transition-state theory on rev-vdW-DF2//r2SCAN+rVV10 predicts that the etch step (*O)SiF3 + H(g) → *O• + SiHF3(g) (H• breaking the last Si-O back bond, from the Si side; once the site has reacted with 1 HF) on α-quartz SiO2(0001) with 9.7 F per nm² (1.44 nm² cell) (remark: r2SCAN+rVV10 missed its lab check on barriers; a lower path may exist; semilocal DFT tends to lower or remove radicals' barriers) has a log10 of the reaction rate per free site in s⁻¹ from the gas phase at 1 Torr and 25 °C of -24.6, a log10 of the reaction rate per free site in s⁻¹ from the gas phase at 1 Torr and 250 °C of -11.8 and a log10 of the reaction rate per free site in s⁻¹ from the gas phase at 1 Torr and 600 °C of -5.1.